Computed values

## tetragonal Cu2BaO4 (space group I41/a)
HSE06 results
theoretical band gap: 2.2 eV

## CaSiTeO6 (space group P21/c)
TASK results
theoretical band gap: 2.9 eV